First-principles data

1. reaction Ir(C2H4)2(Cp)* → Ir(cyclo[CCHCHCHCH])(C2H4)2* + H* on Ir(111) precovered with 1.9 (Cp) per nm², 1.61 nm² cell: harmonic transition-state theory on r²SCAN+rVV10//rev-vdW-DF2 (remark: the same calculation in rev-vdW-DF2 missed its lab check on clean surfaces' barriers; the layer has a lower arrangement that the search missed; the barrier may be too high, as the path starts above the reactants' lowest state; any barrier to entering the layer is left out; may be too fast, as any rise to the separated fragments isn't counted) log10 of the reaction probability per collision from the gas (300 °C, if the layer doesn't block it) 0.0